Relaxed structures from a DFT study of interstitial O near the interface of amorphous SiO2 on amorphous InGaZnO4

They can include metastable forms and reference structures, such as a clean host or a free molecule. Learned potentials proposed many of the starting structures, and made any amorphous part.

A periodic cell (Ga20In20O151Si35Zn20, charge +2), relaxed in r2SCAN:
246
Lattice="11 0 0 0 11 0 0 0 26.3236" pbc="T T T"
O 6.889 4.523 0.006
Si 9.312 10.073 0.124
O 7.62 9.956 0.185
O 4.699 10.25 0.193
O 6.715 1.874 0.406
O 9.752 0.534 0.532
O 1.549 7.446 0.533
Zn 8.823 2.137 0.608
O 4.648 3.74 0.582
Zn 0.457 5.761 0.57
Ga 6.277 0.14 0.735
O 2.151 2.487 0.739
O 2.026 10.384 0.822
In 5.423 5.784 0.924
O 9.55 5.984 1.015
O 6.652 7.463 1.181
O 9.995 9.016 1.185
In 8.645 7.543 1.922
Ga 0.913 8.727 1.876
Zn 3.023 3.859 1.952
In 1.871 0.993 2.191
O 9.057 3.189 2.212
O 1.073 4.719 2.201
O 6.082 10.799 2.513
Zn 4.604 9.385 2.596
O 4.312 5.401 2.678
O 2.694 8.45 2.826
Ga 10.703 3.603 2.866
O 10.951 7.482 3.104
O 6.029 2.842 3.176
O 0.722 10.244 3.167
O 3.502 10.924 3.29
O 0.478 2.025 3.386
O 3.174 2.538 3.445
Zn 7.868 2.425 3.479
Zn 3.675 6.991 3.709
O 8.174 8.519 3.725
Ga 5.553 4.505 3.78
O 7.021 5.625 3.93
Zn 0.83 5.912 3.857
Zn 7.38 10.249 3.897
In 5.027 1.201 3.97
Ga 2.261 9.825 4.136
O 5.141 8.238 4.191
O 8.562 0.78 4.279
O 10.368 4.518 4.508
In 10.663 0.568 4.659
In 9.973 8.173 4.82
O 2.425 6.159 4.937
Zn 6.815 7.386 4.862
Ga 2.583 2.217 5.164
O 6.119 10.874 5.282
O 1.794 0.562 5.404
In 8.393 4.898 5.359
O 4.78 4.595 5.451
O 7.29 3.108 5.6
O 2.722 9.009 5.7
O 10.727 9.797 5.809
O 4.302 1.916 5.923
O 8.638 6.908 5.911
Zn 4.948 9.29 5.907
O 0.219 7.013 6.13
O 1.88 3.553 6.279
Zn 10.889 3.588 6.257
Ga 3.164 4.983 6.271
In 7.909 1.204 6.379
O 10.125 1.788 6.352
Ga 1.935 7.527 6.493
Ga 5.63 3.471 6.715
O 6.132 7.877 6.867
O 8.232 10.288 7.159
In 2.036 10.492 7.242
O 9.455 4.646 7.265
O 3.043 6.388 7.446
Ga 10.022 6.465 7.436
Ga 4.53 0.956 7.642
Zn 10.073 9.952 7.611
O 4.287 10.138 7.574
O 6.166 1.781 7.662
O 6.595 4.862 7.663
Ga 7.359 8.837 7.817
O 4.023 3.909 7.899
O 2.782 1.261 8.208
O 1.618 8.643 8.18
Zn 5.586 6.543 8.302
Zn 10.397 1.704 8.376
O 8.856 7.694 8.384
O 0.374 0.045 8.505
O 8.502 2.136 8.49
Ga 2.425 3.035 8.456
Ga 7.969 3.971 8.588
O 0.595 3.242 8.793
O 0.338 6.137 8.767
O 9.643 8.693 9.122
In 2.274 6.955 9.39
Ga 6.786 1.439 9.5
O 4.358 7.625 9.477
O 6.827 9.286 9.514
Ga 10.78 4.659 9.688
O 5.029 0.708 9.758
Zn 4.865 4.13 9.82
In 4.734 9.607 9.767
O 6.643 3.28 9.948
O 8.937 4.857 9.924
Zn 0.921 9.635 9.953
O 3.176 3.049 10.247
O 6.257 6.086 10.399
O 3.461 5.574 10.57
In 8.473 9.573 10.815
O 2.825 10.135 10.754
O 7.736 0.717 10.942
O 10.418 10.428 10.889
In 3.174 1.14 10.982
O 1.374 8.022 11.065
Ga 7.917 5.865 11.168
O 0.55 5.003 11.332
Ga 4.765 6.743 11.3
O 9.837 2.586 11.412
Zn 2.377 4.263 11.523
O 8.951 7.301 11.657
Ga 10.659 0.978 11.847
In 7.804 2.752 11.805
O 1.338 1.705 11.989
O 4.762 8.52 12.019
In 0.145 6.93 12.349
O 5.763 2.514 12.369
O 7.608 4.703 12.579
Zn 10.644 3.873 12.657
In 2.692 8.971 12.729
O 7.584 9.471 12.732
O 3.646 1.095 13.067
O 4.563 5.748 13.06
O 9.913 0.088 13.364
O 2.187 6.904 13.377
Zn 7.934 0.242 13.491
Si 5.144 1.53 13.535
O 2.448 4.202 13.455
Zn 8.502 7.905 13.539
Ga 5.747 9.208 13.514
O 10.384 8.43 13.649
O 5.984 0.134 13.658
O 10.258 5.523 13.652
O 1.343 10.209 13.733
In 5.963 4.278 13.876
Si 3.112 5.658 13.895
In 1.95 2.075 14.01
O 8.223 2.103 13.962
O 10.86 2.671 14.144
Si 10.812 9.918 14.129
O 6.664 7.791 14.37
O 4.079 9.252 14.494
O 5.12 2.57 14.754
Si 9.453 2.546 14.967
Si 9.753 5.465 15.193
O 8.649 6.671 15.383
O 9.057 4.035 15.483
O 6.345 5.344 15.52
O 3.426 5.667 15.476
Si 7 6.772 15.621
O 10.321 10.049 15.672
O 2.16 2.088 15.978
Si 4.046 9.725 16.077
O 9.681 1.552 16.206
O 0.015 5.676 16.152
O 5.373 10.62 16.273
O 2.734 10.569 16.471
O 7.879 10.747 16.54
Si 9.476 0.01 16.666
O 4.415 3.759 17.044
Si 3.592 5.131 17.01
O 6.627 7.46 17.022
Si 2.482 1.044 17.145
O 4.188 8.482 17.084
Si 6.492 0.198 17.274
O 6.312 1.806 17.382
O 2.093 4.95 17.613
Si 0.574 5.502 17.653
Si 4.975 2.556 17.945
Si 5.236 7.533 17.873
O 3.798 1.443 18.013
O 4.453 6.132 17.954
O 1.257 1 18.187
O 9.963 10.755 18.172
O 0.554 6.987 18.3
O 10.597 4.521 18.495
O 6.394 10.577 18.765
Si 10.933 0.72 19.047
O 10.058 2.057 19.305
O 5.712 8.101 19.318
O 5.364 3.124 19.413
O 2.581 8.077 19.644
Si 10.344 3.565 19.778
Si 1.123 7.373 19.752
Si 5.822 9.617 19.928
O 0.341 0.034 20.437
O 3.127 4.057 20.415
O 4.295 9.955 20.366
O 0.133 8.404 20.509
O 1.283 6.018 20.609
O 0.667 3.489 20.694
Si 4.704 3.872 20.669
O 9.123 4.12 20.713
O 5.288 5.371 20.889
Si 3.304 8.803 20.909
Si 1.771 4.569 21.102
Si 0.594 9.727 21.337
O 6.683 9.755 21.284
O 4.048 7.647 21.786
O 2.149 9.539 21.765
O 4.941 3.015 22.02
Si 5.023 6.4 22.106
Si 8.817 3.952 22.291
O 7.524 3.029 22.536
O 6.482 6.966 22.474
O 1.941 4.68 22.701
O 10.776 9.876 22.7
Si 6.699 10.357 22.807
O 6.034 0.83 22.87
O 8.908 8.035 22.887
Si 6.086 2.427 22.989
O 10.148 3.389 23.018
O 8.545 5.391 23.065
O 8.274 10.589 23.151
Si 7.866 6.872 23.253
O 4.39 5.541 23.361
Si 9.415 9.491 23.427
Si 2.94 5.016 23.907
O 6.01 9.389 23.889
O 5.764 2.88 24.52
Si 10.572 3.393 24.582
O 0.739 2.306 24.832
O 2.98 3.648 24.798
O 2.37 6.287 24.76
O 7.593 6.916 24.868
O 9.72 9.459 25.01
O 2.831 9.043 25.103
O 2.993 0.876 25.174
O 10.903 4.888 25.181
O 9.14 3.13 25.347
Si 2.249 2.33 25.438
In 8.714 5.239 25.629
In 6.193 8.422 25.648
Si 2.755 7.529 25.724
Si 3.121 10.425 25.935
Si 5.944 3.195 26.088
O 4.312 7.257 26.214

A periodic cell (Ga20In20O151Si35Zn20, charge +1, net moment 1 μB), relaxed in r2SCAN:
246
Lattice="11 0 0 0 11 0 0 0 26.3236" pbc="T T T"
O 6.891 4.537 0.029
Si 9.321 10.067 0.112
O 4.716 10.264 0.13
O 7.627 9.957 0.161
O 6.717 1.882 0.377
O 9.764 0.536 0.463
O 1.54 7.459 0.501
Zn 8.835 2.135 0.588
O 4.64 3.751 0.561
Zn 0.462 5.766 0.564
Ga 6.283 0.148 0.701
O 2.15 2.492 0.708
O 2.047 10.406 0.789
In 5.41 5.795 0.929
O 9.559 6.002 1.001
O 6.651 7.466 1.165
O 9.996 9.021 1.185
Zn 3.012 3.863 1.942
In 8.647 7.544 1.918
Ga 0.907 8.713 1.87
In 1.883 0.995 2.169
O 9.056 3.214 2.169
O 1.081 4.724 2.181
O 6.089 10.801 2.471
Zn 4.629 9.376 2.582
O 4.302 5.4 2.67
Ga 10.7 3.606 2.836
O 2.703 8.438 2.781
O 6.024 2.847 3.147
O 10.967 7.466 3.091
O 0.728 10.232 3.134
O 0.468 2.02 3.33
O 3.523 10.915 3.254
O 3.161 2.526 3.407
Zn 7.877 2.475 3.468
Zn 3.667 6.995 3.71
O 8.191 8.54 3.692
Ga 5.563 4.51 3.76
Zn 7.422 10.283 3.829
O 7.026 5.636 3.879
Zn 0.832 5.896 3.873
In 5.035 1.202 3.95
Ga 2.277 9.817 4.086
O 8.59 0.812 4.231
O 5.138 8.238 4.157
O 10.371 4.528 4.472
In 10.674 0.58 4.637
Zn 6.826 7.407 4.808
In 10.001 8.17 4.807
O 2.434 6.147 4.943
Ga 2.561 2.222 5.134
O 6.174 10.894 5.237
O 1.79 0.552 5.337
In 8.418 4.944 5.329
O 4.787 4.593 5.431
O 7.339 3.142 5.549
O 2.667 8.997 5.654
O 10.602 9.834 5.806
O 4.279 1.917 5.87
O 8.62 6.947 5.861
Zn 5.023 9.341 5.858
O 0.235 7 6.143
O 1.845 3.57 6.211
In 7.965 1.2 6.322
O 10.184 1.799 6.337
Zn 10.865 3.619 6.264
Ga 3.161 4.936 6.267
Ga 1.968 7.5 6.48
Ga 5.657 3.472 6.673
O 6.156 7.903 6.804
In 1.992 10.481 7.164
O 9.456 4.723 7.251
O 3.184 6.4 7.416
O 6.165 1.798 7.537
Ga 9.996 6.582 7.491
O 4.232 10.146 7.487
O 8.126 10.454 7.483
Ga 4.505 0.974 7.601
O 6.538 4.864 7.665
Zn 10.003 9.788 7.664
Ga 7.481 8.73 7.787
O 3.982 3.902 7.885
Zn 5.28 6.584 8.038
O 2.74 1.271 8.131
O 1.683 8.595 8.161
O 9.178 8.073 8.273
Zn 10.434 1.62 8.372
O 8.539 2.164 8.397
Ga 7.977 3.979 8.523
O 0.368 10.889 8.48
Ga 2.435 3.012 8.552
O 0.353 6.101 8.777
O 0.597 3.212 8.9
Ga 6.907 1.352 9.281
In 2.218 6.932 9.409
O 4.301 7.579 9.514
O 6.701 8.951 9.457
O 5.083 0.672 9.581
In 4.678 9.588 9.6
Ga 10.728 4.664 9.724
Zn 4.97 4.126 9.789
O 8.875 4.953 9.842
O 6.701 3.167 9.881
Zn 1.165 9.693 9.925
O 3.293 3.103 10.276
O 5.998 5.768 10.5
O 10.196 0.394 10.561
O 10.214 10.052 10.733
O 7.655 0.532 10.774
O 3.153 5.683 10.798
O 2.938 10.273 10.802
In 8.116 9.386 10.854
In 3.541 1.246 11.132
Ga 7.735 5.761 11.106
O 1.429 8.129 11.113
Ga 4.63 6.711 11.329
O 9.649 2.745 11.428
O 0.38 5.029 11.434
O 8.602 7.306 11.539
Zn 2.189 4.138 11.573
In 7.593 2.501 11.744
O 1.507 1.981 12.022
O 4.8 8.472 12.091
Ga 10.751 1.481 12.19
O 5.538 2.152 12.157
O 7.639 4.535 12.547
In 0.386 6.922 12.458
Zn 9.996 4.191 12.645
In 2.799 9.064 12.749
O 7.581 9.468 12.852
O 4.623 5.751 13.147
O 9.986 0.115 13.233
O 3.588 0.993 13.305
O 2.455 4.287 13.536
O 2.269 6.972 13.486
Zn 8.521 7.803 13.463
O 10.363 8.449 13.489
Si 5.134 1.455 13.594
Ga 5.803 9.141 13.604
Zn 7.962 0.172 13.666
O 10.072 5.769 13.733
O 1.368 10.173 13.724
O 5.983 0.089 13.812
O 10.768 2.69 13.933
O 8.179 2.078 13.967
In 6.056 4.355 13.972
Si 3.179 5.698 13.962
Si 10.82 9.919 14.009
In 2.023 2.261 14.09
O 6.782 7.71 14.443
O 4.131 9.184 14.581
O 5.23 2.63 14.674
Si 9.439 2.547 14.906
Si 9.761 5.519 15.318
O 9.113 4.037 15.464
O 3.483 5.716 15.548
O 10.254 10.017 15.543
O 6.452 5.338 15.658
O 8.722 6.678 15.768
Si 7.073 6.786 15.768
O 9.759 1.54 16.116
O 2.057 2.15 16.061
O 0.139 5.602 16.127
Si 4.047 9.724 16.132
O 2.751 10.627 16.447
O 5.384 10.592 16.367
O 7.901 10.787 16.523
Si 9.51 0.003 16.588
O 4.471 3.773 17.041
Si 3.644 5.141 17.06
O 6.576 7.548 17.087
Si 2.488 1.077 17.165
O 4.117 8.512 17.191
Si 6.526 0.202 17.306
O 6.349 1.81 17.401
O 2.153 4.921 17.671
Si 0.639 5.479 17.658
Si 5.199 7.572 17.943
O 3.827 1.47 18.003
Si 5.013 2.568 17.951
O 4.475 6.139 18.029
O 10.033 10.744 18.078
O 1.328 0.969 18.276
O 0.604 6.979 18.275
O 10.619 4.523 18.479
O 6.462 10.585 18.803
Si 10.942 0.703 19.024
O 10.067 2.049 19.245
O 5.397 3.14 19.419
O 5.696 8.126 19.387
O 2.603 8.1 19.645
Si 10.352 3.55 19.748
Si 1.159 7.366 19.734
Si 5.842 9.65 19.963
O 0.239 0.005 20.436
O 3.132 3.997 20.412
O 4.311 10.001 20.388
O 0.152 8.372 20.502
O 1.331 5.997 20.564
O 0.668 3.474 20.672
Si 4.713 3.873 20.671
O 9.125 4.097 20.676
O 5.247 5.392 20.877
Si 3.313 8.842 20.91
Si 1.782 4.544 21.084
Si 0.575 9.713 21.328
O 6.707 9.788 21.309
O 2.14 9.586 21.734
O 4.035 7.682 21.8
O 4.965 3.02 22.018
Si 5.004 6.422 22.099
Si 8.826 3.955 22.262
O 7.544 3.018 22.512
O 6.469 6.974 22.453
O 1.938 4.684 22.679
O 10.781 9.835 22.705
Si 6.719 10.373 22.837
O 6.048 0.843 22.912
O 8.886 8.038 22.864
Si 6.108 2.443 22.996
O 10.161 3.41 22.991
O 8.537 5.399 23
Si 7.854 6.866 23.231
O 8.295 10.599 23.18
O 4.379 5.553 23.347
Si 9.416 9.472 23.436
Si 2.93 5.028 23.893
O 6.024 9.383 23.886
O 5.785 2.933 24.509
Si 10.567 3.408 24.564
O 2.36 6.306 24.729
O 0.736 2.318 24.801
O 2.976 3.658 24.774
O 7.585 6.894 24.844
O 9.726 9.406 25.012
O 2.994 0.889 25.128
O 2.834 9.054 25.071
O 10.903 4.897 25.168
O 9.13 3.14 25.311
Si 2.244 2.337 25.413
In 8.713 5.238 25.642
In 6.194 8.422 25.647
Si 2.75 7.543 25.702
Si 3.131 10.441 25.9
Si 5.949 3.214 26.089
O 4.305 7.26 26.192

A periodic cell (Ga20In20O151Si35Zn20, charge -1, net moment 1 μB), relaxed in r2SCAN:
246
Lattice="11 0 0 0 11 0 0 0 26.3236" pbc="T T T"
O 4.8 10.331 0.049
Si 9.344 10.094 0.084
O 7.652 9.996 0.153
O 9.79 0.572 0.383
O 6.75 1.92 0.406
O 1.584 7.512 0.537
Zn 8.875 2.162 0.64
O 4.666 3.785 0.58
Zn 0.502 5.809 0.601
Ga 6.319 0.183 0.745
O 2.194 2.541 0.738
O 2.157 10.475 0.811
In 5.46 5.824 0.969
O 9.603 6.049 1.022
O 6.747 7.462 1.157
O 10.028 9.065 1.163
Ga 0.939 8.76 1.942
Zn 3.038 3.921 2.002
In 8.725 7.587 1.991
In 1.948 1.042 2.211
O 9.084 3.264 2.189
O 1.11 4.787 2.219
O 6.104 10.815 2.502
O 4.354 5.439 2.703
Zn 4.643 9.437 2.751
Ga 10.72 3.671 2.882
O 2.67 8.498 2.883
O 10.917 7.543 3.127
O 0.772 10.34 3.104
O 6.048 2.906 3.171
O 0.511 2.087 3.344
O 3.535 10.959 3.343
O 3.219 2.567 3.442
Zn 7.906 2.541 3.515
Zn 3.679 7.032 3.74
Ga 5.609 4.562 3.834
O 8.19 8.564 3.754
Zn 0.806 5.98 3.943
Zn 7.429 10.32 3.941
In 5.062 1.265 4.011
O 7.077 5.682 3.978
O 8.614 0.854 4.198
O 5.164 8.231 4.211
Ga 2.235 9.907 4.211
O 10.34 4.623 4.48
In 10.695 0.641 4.644
O 2.445 6.21 4.948
Zn 6.838 7.446 4.92
In 9.958 8.241 4.9
Ga 2.624 2.286 5.182
O 6.11 10.914 5.261
O 1.856 0.624 5.415
O 4.831 4.658 5.488
In 8.391 4.973 5.497
O 7.336 3.145 5.57
O 2.799 9.048 5.725
O 10.992 9.813 5.679
O 4.32 1.959 5.971
O 8.629 6.995 6.014
Zn 5.002 9.348 5.95
O 0.213 7.019 6.145
O 1.879 3.655 6.153
Zn 10.935 3.742 6.244
O 10.202 1.929 6.251
Ga 3.195 5.028 6.322
In 7.989 1.256 6.358
Ga 1.924 7.584 6.486
O 8.458 10.262 6.691
Ga 5.624 3.495 6.787
O 6.251 8.027 6.886
O 9.531 4.736 7.32
In 2.126 10.549 7.27
O 2.946 6.426 7.474
Zn 10.232 9.899 7.518
Ga 10.012 6.668 7.567
O 4.291 10.2 7.62
O 6.245 1.796 7.656
O 6.718 4.827 7.673
Ga 7.633 8.944 7.693
Ga 4.608 1.011 7.756
O 4.005 3.977 7.842
Zn 10.567 1.757 8.24
O 1.608 8.676 8.172
O 9.346 8.317 8.299
O 0.442 0.073 8.421
O 2.859 1.34 8.364
O 8.636 1.995 8.42
Zn 5.967 6.614 8.382
Ga 2.554 3.151 8.594
Ga 8.032 3.813 8.58
O 0.713 3.316 8.797
O 0.27 6.229 8.898
O 7.056 10.033 9.169
In 2.26 7.041 9.398
Ga 7.023 1.094 9.535
O 4.562 7.548 9.498
Ga 10.785 4.661 9.715
O 7.331 7.335 9.67
In 4.876 9.568 9.699
O 5.101 0.701 9.827
O 6.85 3.019 9.907
O 8.924 4.752 9.938
Zn 0.934 9.656 9.963
O 3.278 3.091 10.394
Zn 5.146 3.627 10.532
In 8.475 9.001 10.542
O 10.191 10.198 10.616
O 3.179 5.791 10.737
O 2.91 10.019 10.656
In 3.079 1.05 10.826
O 5.999 5.415 10.904
Ga 7.874 6.014 10.868
O 7.981 0.821 11.131
O 1.33 8.065 11.144
Ga 4.669 6.661 11.344
O 9.954 2.627 11.373
O 0.55 4.958 11.353
Ga 10.339 0.808 11.537
Zn 2.401 4.307 11.619
O 9.111 7.171 11.662
O 1.176 1.252 11.795
In 7.929 2.87 11.778
O 4.721 8.416 12.038
O 5.714 2.632 12.284
In 0.169 6.838 12.378
O 7.453 9.281 12.431
O 7.483 4.873 12.511
Zn 10.883 3.752 12.729
In 2.667 8.912 12.684
O 3.603 1.137 12.915
Zn 7.864 0.178 13.013
O 4.431 5.694 13.169
O 9.866 10.985 13.229
O 5.935 0.122 13.446
Si 5.108 1.539 13.415
Zn 8.486 7.918 13.443
Ga 5.763 9.182 13.427
O 2.248 4.243 13.521
O 2.101 6.947 13.51
O 10.217 5.412 13.649
O 10.376 8.365 13.676
O 8.199 2.101 13.834
O 1.313 10.194 13.806
In 1.701 1.421 13.874
In 5.836 4.247 13.926
Si 2.972 5.64 13.97
Si 10.73 9.881 14.074
O 10.854 2.506 14.179
O 4.068 9.251 14.446
O 6.75 7.908 14.479
O 5.158 2.46 14.718
Si 9.386 2.468 14.89
Si 9.74 5.377 15.185
O 8.683 6.6 15.443
O 9.032 3.955 15.465
O 6.321 5.39 15.481
O 3.32 5.678 15.556
Si 7.05 6.778 15.635
O 10.26 10.049 15.624
O 2.207 1.851 15.767
Si 4.055 9.658 16.032
O 0.026 5.547 16.142
O 9.516 1.508 16.181
O 5.329 10.629 16.227
O 2.722 10.406 16.549
O 7.824 10.631 16.616
Si 9.402 10.967 16.634
Si 2.473 0.952 17.045
O 4.396 3.742 17.018
Si 3.561 5.108 17.045
O 4.284 8.401 17.009
O 6.702 7.355 17.106
Si 6.438 0.17 17.252
O 6.293 1.781 17.378
Si 0.557 5.425 17.646
O 2.084 4.889 17.705
O 3.756 1.411 17.945
Si 4.935 2.516 17.898
Si 5.277 7.467 17.871
O 4.443 6.092 17.998
O 1.23 1.016 18.081
O 9.958 10.724 18.129
O 0.507 6.927 18.269
O 10.579 4.466 18.516
O 6.282 10.574 18.754
Si 10.951 0.68 18.975
O 10.079 1.999 19.33
O 5.683 8.078 19.328
O 5.294 3.067 19.391
O 2.533 8.043 19.599
Si 1.076 7.334 19.709
Si 10.348 3.509 19.796
Si 5.766 9.602 19.918
O 0.418 10.974 20.346
O 4.237 9.914 20.371
O 3.122 4.061 20.474
O 0.083 8.366 20.464
O 1.245 5.999 20.595
O 0.669 3.467 20.723
Si 4.701 3.831 20.665
O 9.115 4.052 20.718
O 5.329 5.316 20.869
Si 3.265 8.735 20.877
Si 1.752 4.571 21.128
Si 0.574 9.684 21.285
O 6.64 9.778 21.261
O 4.025 7.574 21.724
O 2.107 9.435 21.76
O 4.963 2.975 22.011
Si 5.037 6.363 22.068
Si 8.819 3.934 22.304
O 6.482 6.959 22.428
O 7.54 2.99 22.563
O 10.738 9.889 22.628
O 1.913 4.741 22.721
O 8.901 8.028 22.837
Si 6.686 10.339 22.8
O 6.021 0.812 22.922
Si 6.092 2.412 23.017
O 10.161 3.413 23.037
O 8.531 5.392 23.007
O 8.265 10.582 23.115
Si 7.86 6.866 23.226
O 4.399 5.524 23.327
Si 9.402 9.48 23.393
O 6.038 9.321 23.85
Si 2.942 5.068 23.912
O 5.766 2.902 24.529
Si 10.59 3.454 24.606
O 2.423 6.365 24.749
O 0.761 2.367 24.841
O 2.992 3.706 24.796
O 7.603 6.92 24.834
O 9.722 9.431 24.968
O 3.025 0.946 25.123
O 2.879 9.101 25.09
O 10.937 4.951 25.18
Si 2.273 2.383 25.447
O 9.162 3.196 25.369
In 8.736 5.292 25.683
Si 2.796 7.598 25.741
In 6.228 8.463 25.676
Si 3.199 10.5 25.901
Si 5.963 3.233 26.103
O 4.346 7.307 26.24
O 6.899 4.569 26.315

A periodic cell (Ga20In20O151Si35Zn20, charge -2), relaxed in r2SCAN:
246
Lattice="11 0 0 0 11 0 0 0 26.3236" pbc="T T T"
O 7.575 9.959 0.115
Si 9.258 10.038 0.102
O 6.714 1.906 0.349
O 9.717 0.514 0.397
O 4.604 3.743 0.527
O 1.45 7.516 0.493
Zn 8.822 2.124 0.614
Zn 0.413 5.792 0.587
Ga 6.266 0.175 0.704
O 2.121 2.537 0.714
O 2.117 10.512 0.747
In 5.34 5.798 0.923
O 9.514 6.041 1.017
O 6.637 7.426 1.155
O 9.881 9.001 1.211
Zn 2.942 3.871 1.987
Ga 0.689 8.66 1.998
In 8.573 7.5 2.08
In 1.869 0.983 2.175
O 8.996 3.228 2.163
O 1.006 4.77 2.21
O 6.188 10.918 2.482
O 4.225 5.374 2.649
Ga 10.617 3.646 2.883
O 2.277 8.297 2.962
O 5.944 2.903 3.108
O 0.668 10.318 3.077
O 10.631 7.453 3.182
Zn 5.014 9.497 3.17
O 3.503 10.79 3.227
O 0.431 2.064 3.293
O 3.124 2.461 3.402
Zn 7.809 2.535 3.498
Zn 3.445 6.934 3.646
Ga 5.534 4.563 3.783
O 8.031 8.539 3.823
In 4.964 1.233 3.897
Zn 0.652 5.947 3.924
O 7.021 5.651 3.962
Ga 2.183 9.797 4.121
O 4.978 7.955 4.245
Zn 7.443 10.341 4.16
O 8.558 0.881 4.277
O 10.242 4.573 4.502
In 10.662 0.628 4.612
O 2.247 6.159 4.967
Zn 6.713 7.377 4.985
In 9.814 8.173 5.004
O 5.716 10.568 5.015
Ga 2.588 2.223 5.18
O 1.822 0.557 5.332
O 7.283 3.096 5.445
O 4.689 4.598 5.408
In 8.276 4.976 5.58
O 2.623 8.976 5.726
O 10.796 9.828 5.691
O 4.336 1.935 5.885
Zn 4.746 9.116 6.025
O 8.444 7.018 6.106
O 1.87 3.581 6.188
O 10.251 1.892 6.297
Zn 10.906 3.746 6.278
Ga 3.104 5.023 6.275
In 8.125 1.43 6.445
O 10.981 7.042 6.359
Ga 1.716 7.542 6.557
Ga 5.562 3.416 6.66
O 8.189 10.356 6.719
O 6.118 7.956 6.924
In 1.999 10.527 7.224
O 9.509 4.691 7.323
O 6.66 4.749 7.4
O 2.786 6.349 7.471
Zn 10.059 10.037 7.49
O 6.209 1.717 7.584
O 4.188 10.136 7.616
Ga 4.56 0.926 7.668
Ga 7.493 8.938 7.685
O 4.038 3.949 7.892
Ga 9.687 6.713 7.867
O 2.803 1.316 8.12
O 1.598 8.68 8.231
O 0.347 0.091 8.419
Zn 10.482 1.794 8.397
O 8.563 2.17 8.441
Zn 6.088 6.572 8.447
O 9.238 8.56 8.423
Ga 2.519 3.057 8.534
Ga 8.041 4.124 8.571
O 0.707 3.322 8.777
O 8.058 6.319 8.907
O 0.163 6.297 9.028
In 2.278 6.986 9.416
O 6.864 9.454 9.35
Ga 6.84 1.456 9.467
O 4.432 7.593 9.469
O 5.06 0.72 9.706
Ga 10.848 4.654 9.735
In 4.765 9.582 9.708
O 6.675 3.309 9.807
Zn 4.926 4.199 9.853
Zn 1.017 9.654 9.946
O 9.073 4.413 10.167
O 3.276 3.034 10.297
O 6.108 5.864 10.488
O 3.372 5.604 10.601
In 8.578 9.319 10.566
O 2.902 10.136 10.752
O 10.417 10.27 10.812
O 7.799 0.784 10.904
Ga 7.985 5.88 10.851
In 3.322 1.122 11.053
O 1.45 8.019 11.136
Ga 4.71 6.729 11.304
O 9.991 2.415 11.431
O 0.64 4.93 11.385
O 9.061 7.275 11.488
In 7.953 2.872 11.641
Zn 2.45 4.228 11.577
Ga 10.723 0.799 11.812
O 1.429 1.496 12.011
O 4.765 8.482 12.036
O 5.864 2.529 12.283
In 0.196 6.855 12.328
O 7.535 9.38 12.427
O 7.681 4.808 12.456
Zn 10.689 3.774 12.636
In 2.722 8.913 12.732
Zn 7.961 0.274 12.944
O 3.765 1.167 13.128
O 4.569 5.725 13.073
Zn 8.504 7.92 13.33
O 9.954 10.993 13.343
O 2.199 6.85 13.437
Ga 5.84 9.241 13.43
Si 5.309 1.587 13.517
O 2.505 4.141 13.51
O 6.083 0.139 13.588
O 10.27 5.459 13.626
O 10.379 8.336 13.636
O 8.312 2.095 13.794
In 6.103 4.293 13.766
O 1.373 10.082 13.799
Si 3.145 5.614 13.917
In 1.992 2.011 14.007
Si 10.815 9.824 14.11
O 10.941 2.632 14.178
O 6.824 7.914 14.409
O 4.152 9.254 14.473
O 5.351 2.595 14.755
Si 9.469 2.477 14.867
Si 9.771 5.389 15.158
O 6.333 5.428 15.42
O 9.075 3.958 15.45
O 3.428 5.664 15.511
O 8.719 6.597 15.465
Si 7.087 6.798 15.59
O 10.326 9.954 15.665
O 2.196 2.037 15.99
Si 4.104 9.717 16.037
O 9.649 1.482 16.132
O 0.07 5.558 16.107
O 5.389 10.664 16.262
O 2.779 10.517 16.502
O 7.897 10.664 16.615
Si 9.486 10.951 16.612
Si 3.629 5.122 17.017
O 6.705 7.425 17.038
Si 2.533 1.003 17.143
O 4.442 3.748 17.061
O 4.275 8.476 17.054
Si 6.518 0.193 17.266
O 6.375 1.802 17.413
Si 0.602 5.459 17.608
O 2.135 4.945 17.66
Si 5.303 7.514 17.841
Si 5.015 2.534 17.929
O 3.851 1.413 18.016
O 4.492 6.127 17.963
O 10.022 10.734 18.122
O 1.339 0.957 18.237
O 0.537 6.963 18.233
O 10.623 4.506 18.492
O 6.368 10.582 18.765
Si 10.967 0.689 19.012
O 10.1 2.034 19.274
O 5.732 8.088 19.311
O 5.376 3.1 19.415
O 2.554 8.095 19.57
Si 1.11 7.362 19.674
Si 10.355 3.542 19.757
Si 5.82 9.606 19.91
O 0.294 0.004 20.434
O 3.117 4.012 20.422
O 4.289 9.933 20.354
O 1.305 6.012 20.532
O 0.114 8.371 20.457
O 0.656 3.492 20.708
Si 4.697 3.831 20.661
O 9.111 4.073 20.676
O 5.271 5.332 20.883
Si 3.281 8.783 20.853
Si 1.768 4.576 21.081
Si 0.564 9.687 21.308
O 6.685 9.771 21.26
O 4 7.606 21.716
O 2.125 9.508 21.717
O 4.931 2.966 22.005
Si 4.998 6.388 22.074
Si 8.792 3.942 22.259
O 6.452 6.974 22.402
O 7.516 2.988 22.493
O 1.919 4.76 22.67
O 10.768 9.8 22.688
O 8.878 8.005 22.847
Si 6.707 10.328 22.8
O 6.04 0.803 22.904
Si 6.082 2.405 22.987
O 10.121 3.418 23.009
O 8.479 5.387 22.974
O 8.288 10.565 23.132
Si 7.814 6.859 23.221
O 4.367 5.565 23.346
Si 9.401 9.439 23.426
O 6.042 9.304 23.828
Si 2.897 5.099 23.899
O 5.755 2.917 24.486
Si 10.533 3.45 24.584
O 2.336 6.394 24.705
O 0.713 2.372 24.811
O 2.926 3.737 24.781
O 7.532 6.899 24.823
O 9.693 9.371 25.004
O 2.995 0.976 25.072
O 2.818 9.113 25.061
O 10.865 4.949 25.159
O 9.109 3.175 25.345
Si 2.225 2.396 25.424
In 8.665 5.276 25.681
Si 2.687 7.619 25.726
In 6.131 8.454 25.675
Si 3.163 10.522 25.859
Si 5.921 3.219 26.07
O 4.238 7.3 26.223
O 6.833 4.564 26.309
O 4.776 10.35 26.272
